First-principles data

α-cristobalite SiO2(101) with 4.9 single silanols per nm², etch step (*CH2)2(*O)SiF + H(g) → (*CH2)2SiF• + *OH (H• breaking the Si-O back bond, from the O side; CH2 in place of two of the site's O neighbours), 1.63 nm² cell by HSE06-D3(BJ)//r²SCAN+rVV10 with a CCSD(T) cluster correction (remark: not checked against measurements) => adsorption energy before reaction (negative if bound) -0.04 eV, reaction energy (from the separated reactants to the product) 1.37 eV